| formula | system | functional | remark | ΔEB(Zn 1s, initial state) with respect to the pristine-film Zn average [eV] | defect-induced initial-state shift in the Zn 1s binding energy of the same atom [eV] |
|---|---|---|---|---|---|
| non-crystalline InGaZnO4 | Zn atom (bonded to 4 O; 2.65 Å from the defect) at an O vacancy holding two H (charge +2; as one H on metal and a hydroxyl; the missing O was bonded to 1 Ga and 3 Zn; nearest metals Zn at 1.8 Å, Zn at 1.9 Å, Zn at 2.7 Å, Ga at 3.1 Å and In at 3.4 Å) | r²SCAN | not checked against measurements; a learned potential made the glass; without the cell's charged background, about 0.2 eV higher per unit of positive charge; with the core hole its sign may differ | 0.52 | 0.32 |